MACE-MPA-0 (machine-learned potential) run on ordered Sn0.5Si0.5O2 (C2221, #20) finished: shear modulus (Hill average) = 19.84 GPa, Young's modulus (Hill average) = 44.30 GPa, Poisson's ratio (Hill average) = 0.116, longitudinal speed of sound in a polycrystal = 3.748 km/s, transverse speed of sound in a polycrystal = 2.470 km/s, elastic Debye temperature = 307.5 K
GGA-PBEsol run on NaIrS2 (P-3m1), (11-20) surface, 9.1 Å film finished: theoretical smallest direct gap = 0.267 eV
r²SCAN run on Rb2GeClI3 (Immm, #71) finished: volume = 40.8 Å³ per atom
GGA-PBEsol run on Cu2GeS2Se (Imm2, #44), magnesium substituting for copper (Mg_Cu), 1 in 10 finished: density of states within about 0.4 eV of the Fermi level = 0.124 states/eV per atom
v2-sregTM run on Mg2PtS4 (Imma) (remark: doubtful: the gap is so narrow that the bands may be inverted) finished: electron effective mass = 0.38 electron masses
r²SCAN run on (11-20) Sn2AsTe surface (R3m, #160), 4.1 Å film finished: surface energy = 0.26 J/m²
MACE-MPA-0 (machine-learned potential) run on ordered In0.375Ga0.625P0.75As0.25 (R3m, #160), neutral indium monovacancy (V_In) (site 2 of 3), 48-atom cell, from the pure elements finished: formation energy = 2.88 eV
GGA-PBEsol run on ordered Hf0.5Ti0.5O2 (P21, #4), neutral hafnium monovacancy (V_Hf), 24-atom cell finished: net spin moment of the cell = 2 μB, largest spin moment on one atom = 0.583 μB